Co2NiTa, (0001) surface slab, thickness ≈ 12 Å, indices referred to the ordered cell, Cu substituted for the outermost Co; HSE06 hybrid DFT; DOS within ~0.2 eV of EF: 0.459 states/eV per atom
MgPtAgGa [F-43m]; MS-PBEl; DOS within ~0.2 eV of EF: 0.299 states/eV per atom; average electron speed at the Fermi level: 10.96 10⁵ m/s
Al2Ru3Ti, (010) surface slab, ~13 Å slab cut parallel to {110} of the cubic parent structure, with Ga occupying the outermost Al sites; DFT (PBEsol); DOS within ~0.2 eV of EF: 0.789 states/eV per atom
AsPt3Y [#107]; HISS; DOS within ~0.2 eV of EF: 0.305 states/eV per atom
(110) HfPdRhSn surface [#216], t_film = 9.2 Å; HSE03; DOS within ~0.2 eV of EF: 0.520 states/eV per atom
Hf2S3Se3Ta [#146]; DFT-LDA; DOS within ~0.2 eV of EF: 0.402 states/eV per atom
NScSnTi [#186]; DFT (PBEsol); DOS within ~0.2 eV of EF: 0.482 states/eV per atom; polycrystalline shear modulus in the Voigt-Reuss-Hill approximation: 90.13 GPa; aggregate Young's modulus Y (VRH): 221.6 GPa; stiffness matrix element C11: 252.3 GPa; stiffness matrix element C12: 81.86 GPa; stiffness matrix element C13: 73.32 GPa
(010) BaGaPd2 surface [#59], t_film = 13.9 Å; r2SCAN meta-GGA; DOS within ~0.2 eV of EF: 0.445 states/eV per atom
Al2MoRu3 [#123]; vdW-DF3-opt2; DOS within ~0.2 eV of EF: 0.648 states/eV per atom
Ba2Sr2Zn, (001) surface slab, thickness ≈ 13 Å, indices referred to the ordered cell, Ca substituted for the outermost Sr; PBEsol+U+SOC; DOS within ~0.2 eV of EF: 1.321 states/eV per atom
Ni4Rh3, (001) surface slab, thickness ≈ 12 Å, indexed as {100} in the underlying cubic cell; r2SCAN meta-GGA; DOS within ~0.2 eV of EF: 1.042 states/eV per atom; near-EF spin polarization: -60.50 %; maximum spin magnetic moment on a single atom: 1.062 Bohr magnetons
Hf2TaAu [P4/mmm], (110) surface, 9.5 Å film; r2SCAN meta-GGA; DOS within ~0.2 eV of EF: 0.642 states/eV per atom
(100) MnNbO4 surface [#119], t_film = 5.8 Å; DFT (PBEsol); DOS within ~0.2 eV of EF: 0.143 states/eV per atom; near-EF spin polarization: 97.48 %
(101) Bi2CuTi4 surface [#140], t_film = 4.4 Å; r2SCAN meta-GGA; DOS within ~0.2 eV of EF: 1.347 states/eV per atom
AlNi2Pt6, (001) surface slab, thickness ≈ 8 Å, indices referred to the ordered cell, Pd substituted for the outermost Pt; DFT-LDA; DOS within ~0.2 eV of EF: 1.366 states/eV per atom; maximum spin magnetic moment on a single atom: 0.000 Bohr magnetons
(001) GeMoZr surface [#62], t_film = 16.6 Å; r2SCAN-L; DOS within ~0.2 eV of EF: 0.579 states/eV per atom